crystal	case	method	remark	result
amorphous InGaO_x (In/Ga = 1/2)	Ga atom (bonded to 5 O at 1.86 to 2.00 Å), defect-free, quenched sample 3	LAK on r2SCAN geometries	such values missed their lab check; a learned potential made the glass	⁷¹Ga QCC (C_Q) 10.7 MHz
glassy Ga2O3	Ga atom (bonded to 4 O; 2.72 Å from the defect) at an O vacancy (charge +2; the missing O was bonded to 3 Ga; nearest metals Ga at 1.6 Å, Ga at 2.5 Å, Ga at 2.7 Å, Ga at 3.2 Å and Ga at 3.3 Å)	DFT (r2SCAN)	such values missed their lab check; a learned potential made the glass	⁷¹Ga QCC (C_Q) 7.2 MHz; ηQ 0.84
amorphous GaZnO_x (Ga/Zn = 5/1)	Ga atom (bonded to 4 O; to 5 O without the defect; 3.78 Å from the defect) at an O vacancy holding one H (charge -1; as H on metal; the missing O was bonded to 3 Ga and 1 Zn; nearest metals Ga at 1.6 Å, Ga at 1.7 Å, Ga at 2.3 Å, Zn at 2.6 Å and Ga at 3.4 Å)	HSE06 on r2SCAN geometries	such values missed their lab check; a learned potential made the glass; metals trap two of the electrons	⁷¹Ga QCC (C_Q) -21.6 MHz
amorphous InGaO_x (In/Ga = 1/5)	Ga atom (bonded to 4 O; 3.67 Å from the defect) at an O vacancy holding two H (charge 0; as two H on metals; the missing O was bonded to 3 Ga; nearest metals Ga at 1.9 Å, Ga at 1.9 Å, Ga at 2.1 Å, Ga at 3.1 Å and Ga at 3.6 Å)	DFT (r2SCAN)	such values missed their lab check; a learned potential made the glass	⁷¹Ga QCC (C_Q) 11.3 MHz; ηQ 0.05